DFT results

Q: What does r2SCAN+rVV10 give for amorphous Al oxynitride with 40% N (remark: a learned potential made the glass)?
A: The mean Z*_Al is 2.66 e, the mean Z*_N is -2.29 e and the mean Z*_O is -2.01 e.

Q: What does r2SCAN+rVV10 give for a-AlZrLaOx (Al:Zr:La = 48:31:21) (remark: a learned potential made the glass)?
A: The mean Z*_Al is 2.85 e, the mean Z*_La is 4.12 e, the mean Z*_O is -2.25 e and the mean Z*_Zr is 4.78 e.

Q: What does r2SCAN+rVV10 give for a-AlBSiOx (Al:B:Si = 57:35:8) (remark: a learned potential made the glass)?
A: The mean Z*_Al is 2.80 e, the mean Z*_B is 2.17 e, the mean Z*_O is -1.69 e and the mean Z*_Si is 3.15 e.

Q: What does r2SCAN+rVV10 give for amorphous Si58La30Ca12 oxide (remark: a learned potential made the glass)?
A: The mean Z*_Ca is 2.42 e, the mean Z*_La is 3.97 e, the mean Z*_O is -1.93 e and the mean Z*_Si is 3.19 e.

Task: estimate the r2SCAN+rVV10 result for a-LaHfYTaOx (La:Hf:Y:Ta = 50:20:16:14) (remark: a learned potential made the glass).
Answer: mean Z*_Hf 4.76 e, mean Z*_La 4.16 e, mean Z*_O -2.53 e, mean Z*_Ta 5.48 e and mean Z*_Y 3.80 e

Task: estimate the r2SCAN+rVV10 result for amorphous In66Ga34 oxide (remark: a learned potential made the glass).
Answer: mean Z*_Ga 2.94 e, mean Z*_In 3.26 e and mean Z*_O -2.10 e

Task: estimate the r2SCAN+rVV10 result for a-TaPbZrOx (Ta:Pb:Zr = 54:25:21) (remark: a learned potential made the glass).
Answer: mean Z*_O -2.52 e, mean Z*_Pb 3.22 e, mean Z*_Ta 5.81 e and mean Z*_Zr 5.43 e

Task: estimate the r2SCAN+rVV10 result for a-Zn-In-O (cation ratio Zn:In = 66:34) (remark: a learned potential made the glass).
Answer: mean Z*_In 3.18 e, mean Z*_O -2.11 e and mean Z*_Zn 2.10 e

Task: estimate the r2SCAN+rVV10 result for amorphous C43H26B23Si8 at 2.093 g/cm³ (remark: a learned potential made the glass).
Answer: mean Z*_B 1.33 e, mean Z*_C -1.11 e, mean Z*_H -0.08 e and mean Z*_Si 2.39 e

Q: What does r2SCAN+rVV10 give for amorphous Si57H43 at 1.706 g/cm³ (remark: a learned potential made the glass)?
A: The mean Z*_H is -0.52 e and the mean Z*_Si is 0.39 e.

Q: What does r2SCAN+rVV10 give for amorphous Zr81Y19 oxide (remark: a learned potential made the glass)?
A: The mean Z*_O is -2.56 e, the mean Z*_Y is 3.96 e and the mean Z*_Zr is 5.10 e.

Task: estimate the r2SCAN+rVV10 result for a-Ge–Sb–Se (7 at.% Ge, 32 at.% Sb and 61 at.% Se) (remark: a learned potential made the glass).
Answer: mean Z*_Ge 2.60 e, mean Z*_Sb 3.07 e and mean Z*_Se -1.90 e

Task: estimate the r2SCAN+rVV10 result for amorphous Al62P25Na13 oxide (remark: a learned potential made the glass).
Answer: mean Z*_Al 2.71 e, mean Z*_Na 1.12 e, mean Z*_O -1.65 e and mean Z*_P 3.42 e

Task: estimate the r2SCAN+rVV10 result for amorphous titanium bismuth oxide (Bi/(Ti+Bi) = 0.1) (remark: a learned potential made the glass).
Answer: mean Z*_Bi 4.81 e, mean Z*_O -2.69 e and mean Z*_Ti 5.31 e

Q: What does r2SCAN+rVV10 give for a-As–Te–Se (5 at.% As, 25 at.% Te and 70 at.% Se) (remark: a learned potential made the glass)?
A: The mean Z*_As is 1.67 e, the mean Z*_Se is -0.44 e and the mean Z*_Te is 0.87 e.

Task: estimate the r2SCAN+rVV10 result for amorphous zirconium silicon oxide (Si/(Zr+Si) = 0.47) (remark: a learned potential made the glass).
Answer: mean Z*_O -2.09 e, mean Z*_Si 3.51 e and mean Z*_Zr 4.77 e

Q: What does r2SCAN+rVV10 give for a-AlMgOx (Al:Mg = 70:30) (remark: a learned potential made the glass)?
A: The mean Z*_Al is 2.66 e, the mean Z*_Mg is 2.01 e and the mean Z*_O is -1.83 e.

Task: estimate the r2SCAN+rVV10 result for amorphous Hf52Sr19Si18Zr11 oxide (remark: a learned potential made the glass).
Answer: mean Z*_Hf 4.66 e, mean Z*_O -2.24 e, mean Z*_Si 3.33 e, mean Z*_Sr 2.60 e and mean Z*_Zr 4.83 e

Q: What does r2SCAN+rVV10 give for a-Si-Zr-O-N (cation ratio Si:Zr = 90:10, N/(N+O) = 0.42) (remark: a learned potential made the glass)?
A: The mean Z*_N is -2.27 e, the mean Z*_O is -1.91 e, the mean Z*_Si is 3.29 e and the mean Z*_Zr is 4.40 e.

Task: estimate the r2SCAN+rVV10 result for a-B–C–N (43 at.% B, 28 at.% C and 29 at.% N, mass density 3.231 g cm⁻³) (remark: a learned potential made the glass; the glass is under strong stress).
Answer: mean Z*_B 1.80 e, mean Z*_C -0.60 e and mean Z*_N -2.08 e

Q: What does r2SCAN+rVV10 give for a-HfTaZrOx (Hf:Ta:Zr = 66:17:17) (remark: a learned potential made the glass)?
A: The mean Z*_Hf is 5.06 e, the mean Z*_O is -2.49 e, the mean Z*_Ta is 5.80 e and the mean Z*_Zr is 5.16 e.

Q: What does r2SCAN+rVV10 give for amorphous Al77La23 oxide (remark: a learned potential made the glass)?
A: The mean Z*_Al is 2.71 e, the mean Z*_La is 3.92 e and the mean Z*_O is -1.99 e.

Q: What does r2SCAN+rVV10 give for amorphous Al76Zr24 oxide (remark: a learned potential made the glass)?
A: The mean Z*_Al is 2.86 e, the mean Z*_O is -2.04 e and the mean Z*_Zr is 4.68 e.

Q: What does r2SCAN+rVV10 give for a-InHfOx (In:Hf = 75:25) (remark: a learned potential made the glass)?
A: The mean Z*_Hf is 4.90 e, the mean Z*_In is 3.31 e and the mean Z*_O is -2.28 e.